Calculated properties

| Compound | Symmetry | Theory | Elastic constant (C45) [GPa] | Elastic constant (C46) [GPa] | Elastic constant (C56) [GPa] |
|---|---|---|---|---|---|
| ICl3 | P-1 | r2SCAN+rVV10 | 1.8 | -0.9 | 0.3 |